Simulation summary

BiS2 (space group C2/m), +0.8% uniaxial strain along [100]; SCAN; average electron effective mass: 0.37 m_e
lanthanum oxyselenide (La2O2Se) (space group P-3m1), +2% uniaxial strain along [0001]; PBE; calculated band gap: 2.33 eV